Relaxed structures from a DFT study of these cases:
- Mo(CO)6 adsorbed on a full inhibitor layer of ethanol (bound by EtOH → C2H5O* + ½ H2; 6.7 per nm²) on bare TiN(100)
- the reaction Mo(CO)6 → Mo(CO)5* + CO* at a full inhibitor layer of ethanol (bound by EtOH → C2H5O* + ½ H2; 6.7 per nm²) on bare TiN(100)
- the reaction [C2H5O]* + Mo(CO)6 → [C2H5O]Mo(CO)5* + CO at a full inhibitor layer of ethanol (bound by EtOH → C2H5O* + ½ H2; 6.7 per nm²) on bare TiN(100)
- Mo(CO)6 adsorbed on a full inhibitor layer of ethanol (bound by EtOH → C2H5O* + ½ H2; 6.7 per nm²), less one molecule per cell, on bare TiN(100)
- the reaction Mo(CO)6 → Mo(CO)5* + CO* at a full inhibitor layer of ethanol (bound by EtOH → C2H5O* + ½ H2; 6.7 per nm²), less one molecule per cell, on bare TiN(100)

They can include metastable forms and reference structures, such as a clean host or a free molecule. Learned potentials proposed many of the starting structures, and made any amorphous part.

A slab (C30H60MoN80O18Ti80), relaxed in r2SCAN+rVV10 with the first 80 atoms held:
269
Lattice="13.3585 0 0 0 13.3585 0 0 0 30" pbc="T T F"
N 0 0 6
N 6.679 0 6
Ti 4.676 0.668 6
Ti 11.355 0.668 6
N 2.672 1.336 6
N 9.351 1.336 6
Ti 0.668 2.004 6
Ti 7.347 2.004 6
N 5.343 2.672 6
N 12.023 2.672 6
Ti 3.34 3.34 6
Ti 10.019 3.34 6
N 1.336 4.008 6
N 8.015 4.008 6
Ti 6.011 4.676 6
Ti 12.691 4.676 6
N 4.008 5.343 6
N 10.687 5.343 6
Ti 2.004 6.011 6
Ti 8.683 6.011 6
N 0 6.679 6
N 6.679 6.679 6
Ti 4.676 7.347 6
Ti 11.355 7.347 6
N 2.672 8.015 6
N 9.351 8.015 6
Ti 0.668 8.683 6
Ti 7.347 8.683 6
N 5.343 9.351 6
N 12.023 9.351 6
Ti 3.34 10.019 6
Ti 10.019 10.019 6
N 1.336 10.687 6
N 8.015 10.687 6
Ti 6.011 11.355 6
Ti 12.691 11.355 6
N 4.008 12.023 6
N 10.687 12.023 6
Ti 2.004 12.691 6
Ti 8.683 12.691 6
Ti 0 0 8.112
Ti 6.679 0 8.112
N 4.676 0.668 8.112
N 11.355 0.668 8.112
Ti 2.672 1.336 8.112
Ti 9.351 1.336 8.112
N 0.668 2.004 8.112
N 7.347 2.004 8.112
Ti 5.343 2.672 8.112
Ti 12.023 2.672 8.112
N 3.34 3.34 8.112
N 10.019 3.34 8.112
Ti 1.336 4.008 8.112
Ti 8.015 4.008 8.112
N 6.011 4.676 8.112
N 12.691 4.676 8.112
Ti 4.008 5.343 8.112
Ti 10.687 5.343 8.112
N 2.004 6.011 8.112
N 8.683 6.011 8.112
Ti 0 6.679 8.112
Ti 6.679 6.679 8.112
N 4.676 7.347 8.112
N 11.355 7.347 8.112
Ti 2.672 8.015 8.112
Ti 9.351 8.015 8.112
N 0.668 8.683 8.112
N 7.347 8.683 8.112
Ti 5.343 9.351 8.112
Ti 12.023 9.351 8.112
N 3.34 10.019 8.112
N 10.019 10.019 8.112
Ti 1.336 10.687 8.112
Ti 8.015 10.687 8.112
N 6.011 11.355 8.112
N 12.691 11.355 8.112
Ti 4.008 12.023 8.112
Ti 10.687 12.023 8.112
N 2.004 12.691 8.112
N 8.683 12.691 8.112
Ti 4.671 0.63 10.216
N 9.355 1.336 10.243
Ti 7.344 2.008 10.22
N 5.342 2.672 10.242
Ti 3.338 3.33 10.226
Ti 10.029 3.367 10.222
N 1.332 4.012 10.239
Ti 12.654 4.644 10.216
Ti 6.014 4.714 10.219
Ti 2.044 6.043 10.213
Ti 8.673 5.975 10.22
N 0.002 6.668 10.238
Ti 4.665 7.318 10.22
Ti 11.349 7.353 10.221
N 9.348 8.015 10.241
Ti 0.661 8.686 10.218
Ti 7.348 8.686 10.224
N 12.02 9.348 10.25
N 5.346 9.352 10.241
Ti 3.343 10.013 10.219
Ti 10.032 10.045 10.221
N 1.332 10.696 10.241
Ti 6.028 11.389 10.211
Ti 12.663 11.354 10.247
Ti 2.015 12.719 10.241
Ti 8.678 12.658 10.22
N 0.005 13.344 10.203
N 6.685 0.007 10.256
Ti 11.385 0.675 10.253
N 2.674 1.337 10.261
Ti 0.66 1.976 10.254
N 12.023 2.666 10.268
N 8.011 4.002 10.261
N 4.008 5.336 10.265
N 10.682 5.349 10.265
N 6.68 6.687 10.262
N 2.672 8.023 10.255
N 8.018 10.681 10.258
N 4.011 12.013 10.255
N 10.687 12.032 10.274
Ti 9.363 1.344 12.208
Ti 5.339 2.672 12.207
Ti 1.338 3.986 12.211
Ti 13.355 6.693 12.206
Ti 9.352 8.023 12.209
Ti 5.343 9.35 12.208
Ti 1.338 10.669 12.213
Ti 13.355 0.03 12.292
N 4.684 0.671 12.301
N 11.337 0.693 12.314
N 0.684 2.029 12.327
N 7.347 2.006 12.293
N 3.339 3.33 12.313
N 10.019 3.331 12.314
N 6.007 4.669 12.305
N 12.698 4.683 12.319
N 1.988 6.01 12.324
N 8.668 6.025 12.3
N 4.668 7.365 12.302
N 11.356 7.353 12.303
N 0.664 8.679 12.301
N 7.348 8.688 12.296
N 3.338 10.006 12.306
N 10.022 10.005 12.314
N 6.023 11.345 12.288
N 12.694 11.324 12.325
N 2.022 12.668 12.304
N 8.681 12.703 12.302
Ti 10.686 5.343 12.544
Ti 10.693 12.009 12.527
Ti 6.696 0.008 12.563
Ti 2.699 1.315 12.565
Ti 12.024 2.695 12.636
Ti 7.991 4.007 12.563
Ti 3.989 5.346 12.556
Ti 6.685 6.69 12.56
Ti 2.672 8.027 12.573
Ti 12.025 9.341 12.602
Ti 7.997 10.687 12.571
Ti 4.022 12.004 12.559
C 13.339 0.024 14.437
O 6.654 0.114 14.362
O 2.711 1.334 14.381
O 12.059 2.764 14.433
O 7.974 3.899 14.366
O 4.013 5.23 14.37
O 10.599 5.522 14.356
O 6.627 6.856 14.363
O 2.55 8.025 14.385
O 12.09 9.313 14.411
O 8.015 10.596 14.367
O 3.956 11.859 14.354
O 10.674 12.19 14.368
H 10.276 7.484 14.841
H 10.384 0.798 14.882
H 2.656 10.41 14.973
H 8.954 13.084 15.009
H 4.639 3.436 15.129
H 8.883 6.381 15.058
H 0.717 7.46 15.11
H 6.098 8.714 15.055
H 4.874 0.561 15.245
H 6.064 1.878 15.202
H 8.38 2.071 15.182
H 2.563 3.195 15.197
H 0.782 4.304 15.173
H 12.688 5.315 15.211
C 9.971 6.476 15.176
H 4.87 7.444 15.219
C 10.041 13.145 15.163
H 1.118 2.198 15.287
H 5.772 4.782 15.302
H 2.032 6.27 15.275
C 1.79 7.336 15.344
C 5.944 7.646 15.302
H 8.474 8.817 15.254
C 3.086 11.359 15.333
C 5.937 0.794 15.358
C 2.204 2.174 15.377
C 8.561 3.138 15.383
H 9.644 3.304 15.351
C 4.711 4.513 15.354
C 8.627 9.895 15.413
H 0.419 9.963 15.372
H 9.708 10.083 15.37
C 12.683 9.983 15.494
H 12.359 11.027 15.473
H 2.271 12.079 15.481
O 13.336 0.033 15.576
C 12.32 3.262 15.714
C 13.205 4.493 15.7
H 11.37 3.507 16.204
H 12.783 2.459 16.3
H 4.66 10.441 16.471
C 10.361 6.311 16.633
C 3.82 11.12 16.636
C 10.322 12.911 16.65
C 6.431 0.408 16.737
C 7.996 3.512 16.741
H 0.094 4.783 16.725
C 4.139 4.786 16.733
C 6.447 7.364 16.706
C 2.078 7.853 16.74
C 8.045 10.309 16.75
C 2.598 1.704 16.763
H 6.945 3.232 16.821
H 3.09 4.491 16.793
H 11.432 6.449 16.775
H 7.499 7.627 16.809
H 12.609 8.296 16.84
C 12.294 9.339 16.809
H 6.981 10.074 16.798
H 2.302 0.664 16.908
H 7.478 0.685 16.87
H 3.676 1.779 16.912
H 8.074 4.588 16.898
H 6.342 6.305 16.939
H 3.149 7.813 16.941
H 1.751 8.886 16.856
H 11.211 9.37 16.948
H 8.152 11.383 16.895
H 10.214 11.852 16.87
H 6.336 12.69 16.875
H 11.363 13.228 16.868
H 10.092 5.319 16.998
H 4.202 5.847 16.97
H 4.203 12.059 17.037
H 9.597 0.119 17.238
H 9.842 7.051 17.248
H 5.877 7.937 17.442
H 3.154 10.679 17.378
H 5.848 0.911 17.512
H 2.105 2.313 17.525
H 8.545 3.004 17.54
H 4.694 4.232 17.494
H 1.563 7.242 17.486
H 8.551 9.792 17.57
H 12.766 9.86 17.644
O 1.021 12.057 18.284
C 0.01 12.527 18.549
C 12.379 1.869 18.906
O 12.841 2.918 18.908
Mo 11.595 13.356 19.132
C 10.855 11.49 19.547
C 9.845 0.849 19.775
O 10.458 10.456 19.834
O 8.886 1.33 20.172
C 12.275 0.069 20.95
O 12.686 0.109 22.025

A slab (C30H60MoN80O18Ti80), relaxed in r2SCAN+rVV10 with the first 80 atoms held:
269
Lattice="13.3585 0 0 0 13.3585 0 0 0 30" pbc="T T F"
N 0 0 6
N 6.679 0 6
Ti 4.676 0.668 6
Ti 11.355 0.668 6
N 2.672 1.336 6
N 9.351 1.336 6
Ti 0.668 2.004 6
Ti 7.347 2.004 6
N 5.343 2.672 6
N 12.023 2.672 6
Ti 3.34 3.34 6
Ti 10.019 3.34 6
N 1.336 4.008 6
N 8.015 4.008 6
Ti 6.011 4.676 6
Ti 12.691 4.676 6
N 4.008 5.343 6
N 10.687 5.343 6
Ti 2.004 6.011 6
Ti 8.683 6.011 6
N 0 6.679 6
N 6.679 6.679 6
Ti 4.676 7.347 6
Ti 11.355 7.347 6
N 2.672 8.015 6
N 9.351 8.015 6
Ti 0.668 8.683 6
Ti 7.347 8.683 6
N 5.343 9.351 6
N 12.023 9.351 6
Ti 3.34 10.019 6
Ti 10.019 10.019 6
N 1.336 10.687 6
N 8.015 10.687 6
Ti 6.011 11.355 6
Ti 12.691 11.355 6
N 4.008 12.023 6
N 10.687 12.023 6
Ti 2.004 12.691 6
Ti 8.683 12.691 6
Ti 0 0 8.112
Ti 6.679 0 8.112
N 4.676 0.668 8.112
N 11.355 0.668 8.112
Ti 2.672 1.336 8.112
Ti 9.351 1.336 8.112
N 0.668 2.004 8.112
N 7.347 2.004 8.112
Ti 5.343 2.672 8.112
Ti 12.023 2.672 8.112
N 3.34 3.34 8.112
N 10.019 3.34 8.112
Ti 1.336 4.008 8.112
Ti 8.015 4.008 8.112
N 6.011 4.676 8.112
N 12.691 4.676 8.112
Ti 4.008 5.343 8.112
Ti 10.687 5.343 8.112
N 2.004 6.011 8.112
N 8.683 6.011 8.112
Ti 0 6.679 8.112
Ti 6.679 6.679 8.112
N 4.676 7.347 8.112
N 11.355 7.347 8.112
Ti 2.672 8.015 8.112
Ti 9.351 8.015 8.112
N 0.668 8.683 8.112
N 7.347 8.683 8.112
Ti 5.343 9.351 8.112
Ti 12.023 9.351 8.112
N 3.34 10.019 8.112
N 10.019 10.019 8.112
Ti 1.336 10.687 8.112
Ti 8.015 10.687 8.112
N 6.011 11.355 8.112
N 12.691 11.355 8.112
Ti 4.008 12.023 8.112
Ti 10.687 12.023 8.112
N 2.004 12.691 8.112
N 8.683 12.691 8.112
Ti 4.67 0.63 10.216
N 9.355 1.334 10.245
Ti 7.344 2.004 10.223
N 5.343 2.671 10.242
Ti 3.339 3.333 10.224
Ti 10.032 3.363 10.224
N 1.332 4.014 10.238
Ti 12.656 4.642 10.214
Ti 6.014 4.713 10.217
Ti 2.045 6.045 10.212
Ti 8.672 5.976 10.219
N 0.003 6.668 10.237
Ti 4.666 7.318 10.22
Ti 11.349 7.355 10.219
N 9.349 8.014 10.239
Ti 0.663 8.686 10.217
Ti 7.351 8.686 10.225
N 12.02 9.348 10.248
N 5.346 9.352 10.241
Ti 3.341 10.014 10.219
Ti 10.029 10.043 10.223
N 1.331 10.697 10.24
Ti 6.026 11.389 10.218
Ti 12.662 11.352 10.248
Ti 2.012 12.721 10.236
Ti 8.675 12.657 10.224
N 0.003 13.344 10.205
N 6.683 0.006 10.259
Ti 11.382 0.676 10.255
N 2.673 1.34 10.259
Ti 0.657 1.978 10.253
N 12.023 2.666 10.267
N 8.013 4 10.259
N 4.009 5.337 10.264
N 10.683 5.348 10.264
N 6.68 6.687 10.26
N 2.673 8.023 10.255
N 8.016 10.681 10.261
N 4.009 12.014 10.257
N 10.686 12.032 10.275
Ti 9.362 1.344 12.211
Ti 5.342 2.672 12.207
Ti 1.339 3.991 12.21
Ti -0.001 6.695 12.205
Ti 9.353 8.018 12.214
Ti 5.343 9.35 12.205
Ti 1.336 10.667 12.214
Ti 0 0.032 12.294
N 4.678 0.674 12.301
N 11.341 0.692 12.322
N 0.682 2.033 12.323
N 7.345 2.002 12.298
N 3.341 3.338 12.306
N 10.025 3.329 12.317
N 6.009 4.668 12.304
N 12.701 4.683 12.322
N 1.99 6.012 12.327
N 8.667 6.022 12.289
N 4.67 7.366 12.303
N 11.361 7.353 12.295
N 0.667 8.678 12.298
N 7.346 8.687 12.298
N 3.339 10.006 12.305
N 10.021 10.001 12.318
N 6.018 11.34 12.299
N 12.692 11.322 12.327
N 2.019 12.677 12.296
N 8.676 12.702 12.306
Ti 7.991 4.012 12.547
Ti 10.693 5.337 12.522
Ti 10.692 12.004 12.524
Ti 6.689 0.002 12.572
Ti 2.699 1.326 12.555
Ti 3.993 5.347 12.558
Ti 6.688 6.688 12.561
Ti 2.672 8.027 12.581
Ti 12.024 9.331 12.591
Ti 7.998 10.682 12.585
Ti 3.993 12.012 12.56
Ti 12.032 2.695 12.657
O 10.595 5.553 14.338
O 3.969 11.867 14.349
C 0.096 0.017 14.445
O 6.636 0.106 14.377
O 2.708 1.393 14.37
O 7.999 3.894 14.356
O 4.033 5.231 14.371
O 6.653 6.831 14.362
O 2.56 8.033 14.388
O 12.137 9.286 14.413
O 8.013 10.591 14.383
O 10.666 12.163 14.361
O 12.089 2.772 14.452
H 10.014 7.51 14.556
H 10.427 0.766 14.912
H 8.312 2.013 15.091
H 9.718 3.093 15.082
H 2.512 3.291 15.09
H 4.607 3.414 15.115
H 8.861 6.277 15.131
C 9.925 6.533 15.08
H 6.166 8.666 15.124
H 0.595 9.946 15.114
H 4.077 9.982 15.129
H 12.619 11.124 15.128
H 8.994 13.068 15.114
H 4.869 0.665 15.233
H 6.123 1.92 15.164
H 1.067 2.288 15.156
H 12.642 5.302 15.245
H 0.756 7.514 15.211
C 10.089 13.113 15.2
C 5.943 0.848 15.348
C 2.148 2.275 15.301
C 8.64 3.049 15.271
C 4.727 4.487 15.339
H 5.797 4.715 15.263
H 2.054 6.302 15.332
H 4.935 7.402 15.294
C 6.013 7.596 15.347
H 8.481 8.837 15.31
C 12.874 10.08 15.313
C 1.835 7.374 15.394
C 8.634 9.916 15.444
H 9.714 10.103 15.392
C 4.341 11.017 15.398
H 0.754 4.334 15.461
H 5.432 11.075 15.516
O 0.173 0.007 15.58
C 12.245 3.261 15.758
C 13.104 4.51 15.831
H 11.255 3.489 16.168
H 12.674 2.457 16.375
H 11.566 7.035 16.379
C 10.53 6.709 16.458
H 2.547 11.353 16.546
C 10.52 12.838 16.64
C 6.409 0.488 16.745
C 2.481 1.869 16.722
C 8.327 3.455 16.698
C 4.197 4.779 16.73
C 6.561 7.273 16.726
C 3.63 11.41 16.679
H 11.599 12.934 16.722
H 3.137 4.533 16.807
H 7.605 7.574 16.819
C 2.206 7.914 16.761
H 1.957 8.972 16.846
C 12.568 9.735 16.757
C 8.059 10.354 16.777
H 7.479 0.676 16.86
H 2.164 0.843 16.905
H 3.555 1.937 16.907
H 7.258 3.365 16.903
H 8.626 4.489 16.873
H 13.176 4.842 16.871
H 6.505 6.201 16.915
H 3.279 7.804 16.932
H 11.498 9.829 16.949
H 7.009 10.072 16.864
H 8.122 11.437 16.883
H 10.225 11.833 16.929
H 4.315 5.833 16.972
H 10.499 5.773 17.021
H 9.978 7.467 17.02
H 12.869 8.717 17.003
H 3.881 12.432 16.964
H 6.222 12.793 16.953
H 9.978 0.222 17.273
H 1.97 2.52 17.436
H 8.863 2.816 17.405
H 13.102 10.418 17.423
H 5.881 1.085 17.493
H 4.739 4.194 17.477
H 1.677 7.367 17.545
H 5.988 7.792 17.498
H 3.914 10.741 17.496
H 8.605 9.887 17.603
O 11.526 3.442 18.893
O 0.628 13.012 18.942
C 11.287 2.323 18.966
C 12.874 13.262 19.028
Mo 10.887 0.346 19.277
C 8.923 0.799 19.631
C 10.519 11.735 19.715
O 7.843 1.07 19.895
O 10.326 10.643 19.994
C 11.239 0.67 21.163
O 11.443 0.864 22.279

A slab (C24H60N80O12Ti80), relaxed in r2SCAN+rVV10 with the first 80 atoms held:
256
Lattice="13.3585 0 0 0 13.3585 0 0 0 25" pbc="T T F"
N 0 0 6
N 6.679 0 6
Ti 4.676 0.668 6
Ti 11.355 0.668 6
N 2.672 1.336 6
N 9.351 1.336 6
Ti 0.668 2.004 6
Ti 7.347 2.004 6
N 5.343 2.672 6
N 12.023 2.672 6
Ti 3.34 3.34 6
Ti 10.019 3.34 6
N 1.336 4.008 6
N 8.015 4.008 6
Ti 6.011 4.676 6
Ti 12.691 4.676 6
N 4.008 5.343 6
N 10.687 5.343 6
Ti 2.004 6.011 6
Ti 8.683 6.011 6
N 0 6.679 6
N 6.679 6.679 6
Ti 4.676 7.347 6
Ti 11.355 7.347 6
N 2.672 8.015 6
N 9.351 8.015 6
Ti 0.668 8.683 6
Ti 7.347 8.683 6
N 5.343 9.351 6
N 12.023 9.351 6
Ti 3.34 10.019 6
Ti 10.019 10.019 6
N 1.336 10.687 6
N 8.015 10.687 6
Ti 6.011 11.355 6
Ti 12.691 11.355 6
N 4.008 12.023 6
N 10.687 12.023 6
Ti 2.004 12.691 6
Ti 8.683 12.691 6
Ti 0 0 8.112
Ti 6.679 0 8.112
N 4.676 0.668 8.112
N 11.355 0.668 8.112
Ti 2.672 1.336 8.112
Ti 9.351 1.336 8.112
N 0.668 2.004 8.112
N 7.347 2.004 8.112
Ti 5.343 2.672 8.112
Ti 12.023 2.672 8.112
N 3.34 3.34 8.112
N 10.019 3.34 8.112
Ti 1.336 4.008 8.112
Ti 8.015 4.008 8.112
N 6.011 4.676 8.112
N 12.691 4.676 8.112
Ti 4.008 5.343 8.112
Ti 10.687 5.343 8.112
N 2.004 6.011 8.112
N 8.683 6.011 8.112
Ti 0 6.679 8.112
Ti 6.679 6.679 8.112
N 4.676 7.347 8.112
N 11.355 7.347 8.112
Ti 2.672 8.015 8.112
Ti 9.351 8.015 8.112
N 0.668 8.683 8.112
N 7.347 8.683 8.112
Ti 5.343 9.351 8.112
Ti 12.023 9.351 8.112
N 3.34 10.019 8.112
N 10.019 10.019 8.112
Ti 1.336 10.687 8.112
Ti 8.015 10.687 8.112
N 6.011 11.355 8.112
N 12.691 11.355 8.112
Ti 4.008 12.023 8.112
Ti 10.687 12.023 8.112
N 2.004 12.691 8.112
N 8.683 12.691 8.112
Ti 4.667 0.643 10.224
Ti 11.352 0.683 10.221
N 9.348 1.334 10.242
Ti 0.669 2.004 10.222
Ti 7.347 2.003 10.23
N 5.346 2.674 10.244
Ti 3.34 3.328 10.222
Ti 10.026 3.365 10.223
N 1.333 4.019 10.235
Ti 12.652 4.644 10.214
Ti 6.017 4.713 10.222
Ti 2.042 6.04 10.215
Ti 8.674 5.976 10.223
N 0.003 6.667 10.234
Ti 4.67 7.322 10.222
Ti 11.352 7.359 10.221
N 9.348 8.013 10.243
Ti 0.669 8.682 10.215
Ti 7.347 8.683 10.231
N 5.348 9.353 10.243
Ti 3.345 10.006 10.219
Ti 10.025 10.043 10.221
N 1.334 10.698 10.234
Ti 12.65 11.325 10.21
Ti 6.021 11.392 10.224
Ti 2.043 12.719 10.213
Ti 8.675 12.655 10.223
N 0.003 13.346 10.234
N 6.681 0.007 10.263
N 2.674 1.341 10.259
N 12.02 2.666 10.259
N 8.012 4.001 10.261
N 4.01 5.338 10.265
N 10.683 5.35 10.264
N 6.682 6.687 10.263
N 2.675 8.02 10.254
N 12.02 9.345 10.255
N 8.014 10.68 10.262
N 4.012 12.016 10.268
N 10.683 12.03 10.264
Ti 13.356 0.014 12.202
Ti 9.356 1.337 12.214
Ti 5.338 2.672 12.214
Ti 1.333 3.991 12.208
Ti 0.001 6.698 12.202
Ti 9.355 8.015 12.215
Ti 5.344 9.35 12.217
Ti 1.337 10.671 12.203
N 4.664 0.684 12.325
N 11.364 0.677 12.297
N 0.667 2.002 12.306
N 7.346 2.004 12.305
N 3.332 3.333 12.297
N 10.024 3.325 12.31
N 6.014 4.667 12.302
N 12.702 4.674 12.311
N 1.988 6.013 12.323
N 8.676 6.021 12.303
N 4.67 7.364 12.314
N 11.364 7.357 12.306
N 0.669 8.682 12.295
N 7.349 8.683 12.308
N 3.33 10.007 12.294
N 10.028 10.003 12.312
N 6.024 11.346 12.297
N 12.706 11.355 12.314
N 1.988 12.685 12.328
N 8.678 12.702 12.305
Ti 10.707 5.329 12.524
Ti 3.988 5.353 12.532
Ti 3.99 12.027 12.529
Ti 10.707 12.01 12.524
Ti 6.691 0.004 12.583
Ti 2.67 1.34 12.591
Ti 12.027 2.666 12.61
Ti 8 4.009 12.566
Ti 6.688 6.683 12.583
Ti 2.671 8.029 12.574
Ti 12.029 9.342 12.572
Ti 8.008 10.686 12.574
O 10.691 5.514 14.349
O 4.067 11.771 14.341
O 10.693 12.196 14.346
O 6.636 0.109 14.382
O 2.535 1.354 14.404
O 12.057 2.677 14.411
O 8.029 3.896 14.371
O 4.007 5.156 14.352
O 6.651 6.783 14.382
O 2.544 8.009 14.396
O 12.182 9.404 14.389
O 8.07 10.576 14.377
H 4.579 9.792 14.516
H 10.181 0.805 14.613
H 4.482 3.182 14.648
H 10.237 7.493 14.634
H 0.562 1.082 14.889
H 13.144 5.09 14.954
C 4.723 10.759 15.047
H 12.878 11.222 15.015
H 1.024 3.807 15.061
C 4.63 4.17 15.129
H 1.929 6.181 15.054
C 10.099 6.513 15.131
H 0.681 7.457 15.06
H 0.699 9.883 15.072
H 5.799 10.974 15.072
C 10.091 13.187 15.128
H 8.343 2.044 15.174
H 9.735 3.143 15.184
H 5.709 4.372 15.166
H 9.02 6.318 15.203
H 8.477 8.756 15.21
H 9.816 9.925 15.211
C 13.001 10.156 15.25
H 9.022 12.962 15.235
H 4.884 0.607 15.304
H 6.142 1.861 15.307
C 8.651 3.089 15.334
C 1.747 7.24 15.263
H 4.931 7.349 15.32
H 6.237 8.551 15.311
H 1.825 12.293 15.335
C 5.961 0.781 15.414
C 1.556 1.071 15.368
C 6.016 7.48 15.421
C 8.733 9.817 15.355
C 0.138 4.243 15.54
C 12.387 3.22 15.657
H 1.556 1.879 16.11
H 11.497 3.7 16.082
C 1.797 13.106 16.059
H 11.84 0.171 16.331
H 12.676 2.402 16.329
H 11.815 6.793 16.398
H 3.091 10.38 16.398
C 4.162 10.578 16.444
H 2.967 3.863 16.464
C 4.031 4.1 16.519
H 0.44 4.604 16.527
C 10.745 6.6 16.5
C 10.778 13.314 16.474
H 2.755 13.115 16.58
C 8.28 3.529 16.736
C 2.064 7.535 16.715
C 12.638 9.908 16.7
C 6.45 0.314 16.771
C 6.498 6.997 16.776
C 8.33 10.252 16.75
H 1.001 12.916 16.786
H 7.511 0.542 16.906
H 7.207 3.418 16.91
H 8.544 4.576 16.889
H 6.338 5.924 16.879
H 7.564 7.197 16.907
H 3.118 7.335 16.916
H 4.645 9.73 16.935
H 7.261 10.102 16.915
H 11.592 10.171 16.87
H 8.552 11.309 16.901
H 6.319 12.595 16.873
H 4.146 5.054 17.038
H 1.856 8.575 16.966
H 12.777 8.86 16.966
H 10.688 12.388 17.045
H 10.336 0.768 17.055
H 4.525 3.323 17.108
H 10.611 5.671 17.057
H 10.305 7.417 17.078
H 4.328 11.47 17.051
H 1.461 6.896 17.368
H 13.262 10.519 17.356
H 8.81 2.924 17.477
H 8.876 9.673 17.5
H 5.89 0.811 17.567
H 5.954 7.508 17.575
